DFT results

the SiO₂/Si₀.₅Ge₀.₅(001) heterojunction with an interfacial F interstitial (1.62×10¹⁴/cm²) was studied in hybrid DFT (HSE06) (remark: another sort of site lies lower; a lone dopant may differ; an idealized interface; this method failed its lab check), where its segregation energy (from the interior of Si0.5Ge0.5) equals -1.65 eV.
substitutional Ga on the Si site at the Er₃Si₅(112̄1)/Si(001) interface (0.42×10¹⁴/cm²) was studied in DFT (r2SCAN) (remark: an idealized interface; this method failed its lab check), where its segregation energy (from the interior of Si) equals -1.00 eV, its segregation energy (from the interior of Er3Si5) equals -0.07 eV and its shift of the electron barrier (doped less clean) equals -0.01 eV.
As in place of Ge or Si at the interface of CoSi2(001) on Si0.5Ge0.5(001) (0.81×10¹⁴ per cm²) was studied in DFT (r2SCAN) (remark: a nearly equal site gives another shift; the contact is strongly strained; an idealized interface; this method failed its lab check), where its segregation energy (from the interior of Si0.5Ge0.5) equals -0.73 eV and its segregation energy (from the interior of CoSi2) equals -0.73 eV.
Within DFT (r2SCAN), Tl substituting for Ge or Si at the interface of Ge grown on Si₀.₂₅Ge₀.₇₅(001) (1.59×10¹⁴/cm²) (remark: the alloy is an ordered stand-in) is found to have a segregation energy (from the interior of Si0.25Ge0.75) of -0.10 eV, a segregation energy (from the interior of Ge) of 0.01 eV and a partition energy (inside Ge less inside Si0.25Ge0.75) of -0.11 eV.
Within DFT (r2SCAN), Sb in place of Si at the interface of C49-TiSi2(021) on Si(110) (0.6×10¹⁴ per cm²) (remark: the contact is strongly strained; the reference site may not be converged; an idealized interface; this method failed its lab check) is found to have a segregation energy (from the interior of Si) of -1.40 eV and a segregation energy (from the interior of C49-TiSi2) of -1.52 eV.
Se in place of Ge or Si at the interface of Ge on Si(110) (0.8×10¹⁴ per cm²) was studied in DFT (r2SCAN), where its segregation energy (from the interior of Si) equals -0.11 eV and its segregation energy (from the interior of Ge) equals 0.06 eV.
Within DFT (r2SCAN), La_Si at the SiO₂/4H-SiC(0001) interface (1.74×10¹⁴/cm²) (remark: the reference site may not be converged; an idealized interface; this method failed its lab check) is found to have a segregation energy (from the interior of 4H-SiC) of -5.35 eV.
B substituting for Al or In at the In₀.₅Al₀.₅As/InP(001) interface (1.43×10¹⁴/cm²) was studied in hybrid DFT (HSE06), where its segregation energy (from the interior of InP) equals -0.09 eV, its segregation energy (from the interior of In0.5Al0.5As) equals -0.18 eV, its partition energy (inside In0.5Al0.5As less inside InP) equals 0.08 eV and its shift of the band offsets (In0.5Al0.5As less InP) equals 0.00 eV.
Within DFT (r2SCAN), F as an interstitial at the interface of PtSi(001) on Si(001) (0.84×10¹⁴ per cm²) (remark: another sort of site lies lower; an idealized interface; this method failed its lab check) is found to have a segregation energy (from the interior of Si) of -2.02 eV, a segregation energy (from the interior of PtSi) of -2.81 eV and a partition energy (inside PtSi less inside Si) of 0.79 eV.
Within DFT (r2SCAN), Sn in place of Si at the interface of C54-TiSi2(010) on Si(001) (1.35×10¹⁴ per cm²) (remark: the contact is strongly strained; an idealized interface; this method failed its lab check) is found to have a segregation energy (from the interior of Si) of -0.49 eV, a segregation energy (from the interior of C54-TiSi2) of -0.88 eV and a partition energy (inside C54-TiSi2 less inside Si) of 0.39 eV.
W dopant on the interfacial Ti site of the TiN(001)/Si(001) contact (1.35×10¹⁴/cm²) was studied in DFT (r2SCAN) (remark: the contact is strongly strained; an idealized interface; this method failed its lab check), where its segregation energy (from the interior of TiN) equals -0.93 eV.
Within hybrid DFT (HSE06), In substituting for Ge or Si at the interface of Ge grown on Si₀.₂₅Ge₀.₇₅(001) (1.59×10¹⁴/cm²) (remark: the alloy is an ordered stand-in) is found to have a segregation energy (from the interior of Si0.25Ge0.75) of -0.11 eV, a segregation energy (from the interior of Ge) of 0.02 eV and a partition energy (inside Ge less inside Si0.25Ge0.75) of -0.13 eV.
substitutional S on the Ge site at the NiGe(212)/Ge(001) interface (0.78×10¹⁴/cm²) was studied in DFT (r2SCAN) (remark: a nearly equal site gives another shift; the contact is strongly strained; the reference site may not be converged; an idealized interface; this method failed its lab check), where its segregation energy (from the interior of Ge) equals -1.80 eV and its segregation energy (from the interior of NiGe) equals -0.45 eV.
substitutional Si on the Ge site at the NiGe(101)/Ge(111) interface (0.9×10¹⁴/cm²) was studied in DFT (r2SCAN) (remark: an idealized interface; this method failed its lab check), where its segregation energy (from the interior of Ge) equals -0.29 eV, its segregation energy (from the interior of NiGe) equals 0.09 eV and its shift of the electron barrier (doped less clean) equals 0.00 eV.
Within DFT (r2SCAN), Y-for-Ni substitution at the NiSi/Si interface, NiSi(100) ∥ Si(111) (1.3×10¹⁴/cm²) (remark: another sort of site lies lower; the contact is strongly strained; a lone dopant may differ; an idealized interface; this method failed its lab check) is found to have a segregation energy (from the interior of NiSi) of -1.96 eV.
Within DFT (r2SCAN), Se in place of Si at the interface of TiN(001) on Si(001) (0.67×10¹⁴ per cm²) (remark: an idealized interface; this method failed its lab check) is found to have a segregation energy (from the interior of Si) of -2.73 eV and a shift of the electron barrier (doped less clean) of 0.02 eV.
S_Ge or S_Si at the Si₀.₅Ge₀.₅/Ge(001) heterointerface (1.55×10¹⁴/cm²) was studied in DFT (r2SCAN) (remark: the alloy is an ordered stand-in), where its segregation energy (from the interior of Ge) equals -0.26 eV, its segregation energy (from the interior of Si0.5Ge0.5) equals 0.03 eV and its partition energy (inside Si0.5Ge0.5 less inside Ge) equals -0.29 eV.
Within DFT (r2SCAN), Pb in place of Ge or Si at the interface of Si0.75Ge0.25 on Si(001) (1.69×10¹⁴ per cm²) (remark: the alloy is an ordered stand-in) is found to have a segregation energy (from the interior of Si) of -0.03 eV, a segregation energy (from the interior of Si0.75Ge0.25) of -0.01 eV, a partition energy (inside Si0.75Ge0.25 less inside Si) of -0.02 eV and a shift of the band offsets (Si0.75Ge0.25 less Si) of 0.00 eV.
Within hybrid DFT (HSE06), interfacial H interstitial, PtSi(110) on Si₀.₅Ge₀.₅(111) (1.25×10¹⁴/cm²) (remark: another sort of site lies lower; an idealized interface; the same calculation in r2SCAN failed its lab check) is found to have a segregation energy (from the interior of Si0.5Ge0.5) of -1.65 eV, a segregation energy (from the interior of PtSi) of -1.58 eV and a partition energy (inside PtSi less inside Si0.5Ge0.5) of -0.07 eV.
nitrogen replacing silicon at the interface of C54 TiSi₂(010) on Si(001) (1.35×10¹⁴/cm²) was studied in hybrid DFT (HSE06) (remark: another sort of site lies lower; a nearly equal site gives another shift; the contact is strongly strained; an idealized interface; the same calculation in r2SCAN failed its lab check), where its segregation energy (from the interior of Si) equals -2.48 eV, its segregation energy (from the interior of C54-TiSi2) equals -2.96 eV and its partition energy (inside C54-TiSi2 less inside Si) equals 0.48 eV.
Within DFT (r2SCAN), Se_Si substitutional defect at the Si(001)-SiO₂ interface, graded-interface model (1.69×10¹⁴/cm²) (remark: another sort of site lies lower; a lone dopant may differ; an idealized interface; this method failed its lab check) is found to have a segregation energy (from the interior of Si) of -0.95 eV and a potential step from the dopant (rise of SiO2's bands against Si's) of -0.01 eV.
F as an interstitial at the interface of SiO2 on Si(110), graded model (1.59×10¹⁴ per cm²) was studied in hybrid DFT (HSE06) (remark: another sort of site lies lower; a nearly equal site gives another shift; an idealized interface; this method failed its lab check), where its segregation energy (from the interior of Si) equals -1.69 eV and its potential step from the dopant (rise of SiO2's bands against Si's) equals 0.26 eV.
N in place of Si at the interface of TiSi(010) on Si(110) (0.8×10¹⁴ per cm²) was studied in DFT (r2SCAN) (remark: another sort of site lies lower; a nearly equal site gives another shift; the contact is strongly strained; an idealized interface; this method failed its lab check), where its segregation energy (from the interior of Si) equals -2.24 eV and its segregation energy (from the interior of TiSi) equals -1.60 eV.
Within DFT (r2SCAN), Cl interstitial at the HfSi₂(010)/Si(001) interface (0.42×10¹⁴/cm²) (remark: another sort of site lies lower; the contact is strongly strained; an idealized interface; this method failed its lab check) is found to have a segregation energy (from the interior of Si) of -2.65 eV and a segregation energy (from the interior of HfSi2) of -1.80 eV.